Computed values

According to PBEsol, a neutral La-on-Rh antisite defect (La_Rh) in La4Rh3 (I-43d) (simulation box of 28 atoms) has a density of states N(E) averaged over approximately E_F ± 0.4 eV of 0.774 states/eV per atom.
At the PBEsol level, a B-for-C substitution (B_C) (next to 2 Ge and 2 Si) in Ge3Si7C2 (Cm) (site fraction 1/6) shows a density of states N(E) averaged over approximately E_F ± 0.4 eV of 0.095 states/eV per atom.
At the PBEsol level, a neutral F interstitial in MgVF6 (R-3) (32-atom cell) shows a density of states N(E) averaged over approximately E_F ± 0.4 eV of 0.458 states/eV per atom, a DOS spin polarization near E_F of 93.62 %, a total spin moment m_s of the cell of 3 μ_B and a maximum site-projected spin moment of 0.726 μ_B.
At the PBEsol level, a Pt-for-Pd substitution (Pt_Pd) in PdCuZn2 (P4/mmm) (site fraction 1/8) shows a density of states N(E) averaged over approximately E_F ± 0.4 eV of 0.315 states/eV per atom.
According to MS-B86bl, CrAl5 (C2/c) has a density of states N(E) averaged over approximately E_F ± 0.4 eV of 0.364 states/eV per atom.
At the HSE06 level, Ta5AlSi2 (Fmmm) shows a density of states N(E) averaged over approximately E_F ± 0.4 eV of 0.205 states/eV per atom.
At the r2SCAN level, CaCr2B6 (Immm) shows a density of states N(E) averaged over approximately E_F ± 0.4 eV of 0.416 states/eV per atom.
According to optB88-vdW, a Zn-for-Mg substitution (Zn_Mg) (site 3 of 3) in Mg5In (C2/m) (site fraction 1/45) (remark: doubtful) has a density of states N(E) averaged over approximately E_F ± 0.4 eV of 0.360 states/eV per atom.
At the HSE06 level, a neutral Sc-on-Ru antisite (site 2 of 3) in Sc6Ru5Fe (Immm) (24-atom cell) shows a density of states N(E) averaged over approximately E_F ± 0.4 eV of 0.412 states/eV per atom, a DOS spin polarization near E_F of 0.42 %, a total spin moment m_s of the cell of 4.64 μ_B and a maximum site-projected spin moment of 2.983 μ_B.
According to HSE06, an Ag-for-Zn substitution (Ag_Zn) (site 3 of 3) in Ca2Zn4AlGe3 (P-4m2) (site fraction 1/16) has a density of states N(E) averaged over approximately E_F ± 0.4 eV of 0.159 states/eV per atom.
At the vdW-DF-cx level, Ca2MgAu3Al4 (C222) shows a density of states N(E) averaged over approximately E_F ± 0.4 eV of 0.496 states/eV per atom.
At the HSEsol level, Au3O4 (P21/c) shows a density of states N(E) averaged over approximately E_F ± 0.4 eV of 0.293 states/eV per atom.
At the PBEsol level, Ni17PtSi6 (C2) shows a density of states N(E) averaged over approximately E_F ± 0.4 eV of 0.778 states/eV per atom.
At the HSE06 level, a Rh-for-Ni substitution (Rh_Ni) in B20 nickel monosilicide (site fraction 1/16) shows a density of states N(E) averaged over approximately E_F ± 0.4 eV of 0.235 states/eV per atom.
According to r2SCAN-L, a Mg-for-Zn substitution (Mg_Zn) in Ba2ZnSi3 (Fmmm) (site fraction 1/4) has a density of states N(E) averaged over approximately E_F ± 0.4 eV of 0.423 states/eV per atom.
According to r2SCAN, a Co-for-Mg substitution (Co_Mg) in AlB2-type magnesium diboride (site fraction 1/8) has a density of states N(E) averaged over approximately E_F ± 0.4 eV of 0.220 states/eV per atom.
At the HSE06 level, Mg substituting for Sc in ScIr3B2 (P6/mmm) (11.1% Mg) (remark: doubtful: the cells may differ in a second way, such as a distortion that only some of them made, so their differences needn't come from the stated change) shows a density of states N(E) averaged over approximately E_F ± 0.4 eV of 0.129 states/eV per atom.
At the PBEsol level, Zr4ZnO2 (P21/m) shows a density of states N(E) averaged over approximately E_F ± 0.4 eV of 0.469 states/eV per atom.
At the r2SCAN level, Zr5Pb3 (P63/mcm) shows a density of states N(E) averaged over approximately E_F ± 0.4 eV of 0.641 states/eV per atom.
At the HSE06 level, Pt substituting for Pd in Nb2MnPd (P4/mmm) (1 in 8) shows a density of states N(E) averaged over approximately E_F ± 0.4 eV of 0.442 states/eV per atom.
At the r2SCAN+SOC level, a Rh-for-Pt substitution (Rh_Pt) (site 3 of 3) in tetragonal Pt3Al (P4/mbm) (site fraction 1/24) shows a density of states N(E) averaged over approximately E_F ± 0.4 eV of 0.543 states/eV per atom.
According to HSE06, HfZrCTe (P-3m1) has a density of states N(E) averaged over approximately E_F ± 0.4 eV of 0.210 states/eV per atom.
At the r2SCAN level, Mg3Ir3ZnGa2 (P-62m) shows a density of states N(E) averaged over approximately E_F ± 0.4 eV of 0.279 states/eV per atom.
According to HSE06, an Y-for-Hf substitution (Y_Hf) in HfNiP (Pnma) (site fraction 1/8) has a density of states N(E) averaged over approximately E_F ± 0.4 eV of 0.330 states/eV per atom.